DFT results

| Crystal | System | Method | Remark | Activation barrier (from the adsorbed state) [eV] | Transition-state energy (relative to the separated reactants) [eV] | Reverse barrier (from an intermediate) [eV] | Overall barrier (largest rise from any state to a later one, desorption included) [eV] |
|---|---|---|---|---|---|---|---|
| α-cristobalite SiO$_{2}$(101) surface with a single-silanol density of 4.9 nm⁻² | reaction O-Ta(NMe2)4* + NH3 → O-Ta(NH2)(NMe2)3* + HNMe2 (co-reactant's ligand exchange; following O-H* + Ta(NMe2)5 → O-Ta(NMe2)4* + HNMe2; the grafted Ta is bonded to one O of the surface), 1.63 nm² cell | rev-vdW-DF2//r2SCAN+rVV10 | r2SCAN+rVV10 missed its lab check on barriers; a barrierless path may exist; a lower path may exist; the saddle may be that of another motion | 0.51 | 0.03 | 0.81 | 1.05 |